According to PBEsol on HSE06 geometries, a nearest-neighbor Al_La–Al_La pair in A-type lanthanum oxide (charge +1, spin 1/2, about C1 symmetry, nucleus: La with 7 O at 2.35 to 2.81 Å, 2.81 Å from the atom with the most spin, mean of 2 alike) has a net spin on the atom (in its Voronoi cell) of -0.005 electrons.